DFT results

DD-RSH-CAM gives the Al_{i} defect in ordered Hf0.5Zr0.5O2 (space group P-1) (alloy with an ordered atomic arrangement) (remark: this charge state isn't settled) a distance from the Al atom to its nearest neighbour, O (charge +3) of 1.76 Å and a distance from the Al atom to its nearest neighbour, O (charge +1) of 1.75 Å.